Calculated properties

HSE06 predicts that the (001) surface of Ir2NiO6 (space group P42/mnm) (4.6 Å film) (remark: doubtful) has a calculated band gap of 0.70 eV. BEEF-vdW predicts that InCuGa₂O₄ (space group #2) has a density of electronic states g(E) within roughly 0.4 eV on either side of the Fermi level of 0.106 states/eV per atom. vdW-DF-cx predicts that In incorporated on the Ti sublattice (In_Ti) in TiMo₂Si₂C₅ (space group #160) (1/4 substitution) has a density of electronic states g(E) within roughly 0.4 eV on either side of the Fermi level of 0.372 states/eV per atom. PET-OMat-S (machine-learned potential) predicts that the (001) surface of RbHgBr3 (space group C2/m) (20.4 Å film) has a surface energy γ of 0.04 J/m².